Compound & Symmetry & Functional & Net moment [μB per atom] \\
\hline
Ti$_2$HfC$_2$ & R$\bar{3}$m, No. 166 & DFT-r2SCAN & 0.00 \\
Al$_4$Co & Cmmm, No. 65 & MS2 & 0.00 \\